| crystal | space group | case | theory | defect formation energy [eV] |
|---|---|---|---|---|
| Ag$_2$MgSiS$_4$ | Pc | neutral S vacancy, S-rich conditions | HSE06+D3 | 2.86 |
| CaTm2S4 | Pnma | neutral S vacancy, S-rich | r²SCAN | 4.72 |
| ordered Mg$_{0.25}$Zn$_{0.75}$S | P$\bar{4}$3m | neutral Zn vacancy, Zn-rich conditions | r²SCAN | 4.90 |
| stannite-type Cu$_2$ZnSiTe$_4$ | - | neutral Te vacancy, Te-rich conditions | r²SCAN | 2.53 |
| LaPd2Sb2 | P4/nmm | neutral Sb vacancy, Sb-rich | r²SCAN | 1.07 |
| LiCu6Au12 | R-3 | neutral Cu vacancy, Cu-rich | r²SCAN | 0.54 |
| Sr$_6$CaSn(BO$_3$)$_6$ | R$\bar{3}$ | neutral O vacancy, O-rich conditions | r²SCAN | 5.08 |
| IrCuBe$_2$ | Fm$\bar{3}$m | neutral Cu vacancy, Cu-rich conditions | r²SCAN | 1.15 |
| La$_6$MoO$_{12}$ | R$\bar{3}$ | neutral O vacancy, O-rich conditions | r²SCAN | 4.62 |
| MgBeSe$_2$ | I$\bar{4}$2d | neutral Mg vacancy, Mg-rich conditions | r²SCAN | 5.15 |
| Hf$_3$SnN | Cmcm | neutral N vacancy, N-rich conditions | r²SCAN | 4.21 |
| CuNb$_3$O$_8$ | P2$_1$/c | neutral O vacancy, O-rich conditions | r²SCAN | 4.76 |
| CaLaNiFeO$_6$ | Pc | neutral O vacancy, O-rich conditions | r²SCAN | 2.12 |
| chalcopyrite CuGaTe$_2$ | - | neutral Cu vacancy, Cu-rich conditions | PBEsol | 0.07 |
| Sm3SbO3 | C2/m | neutral O vacancy, O-rich | r²SCAN | 6.55 |
| Cu$_2$BeSnTe$_4$ | I$\bar{4}$ | neutral Cu vacancy, Cu-rich conditions | r²SCAN | 0.25 |
| monoclinic MgWO$_4$ | - | neutral W vacancy, W-rich conditions | r²SCAN | 14.24 |
| Ag$_2$ZnIn$_2$S$_5$ | Cm | neutral In vacancy, In-rich conditions | r²SCAN | 3.51 |
| Ca2HfO4 | Pbam | neutral Ca vacancy, Ca-rich | r²SCAN | 9.44 |
| Tl6Si2O7 | P-3 | neutral O vacancy, O-rich | r2SCAN+rVV10 | 4.95 |
| Ag$_2$HgSnTeSe$_3$ | Cm | neutral Ag vacancy, Ag-rich conditions | r2SCAN+rVV10 | 0.45 |
| tetragonal double perovskite Ba$_2$YTaO$_6$ | - | neutral O vacancy, O-rich conditions | r²SCAN | 6.92 |
| MgZr$_2$N$_3$ | C2/m | neutral N vacancy, N-rich conditions | r²SCAN | 4.06 |
| LuCuS$_2$ | P3m1 | neutral Cu vacancy, Cu-rich conditions | r²SCAN | 0.40 |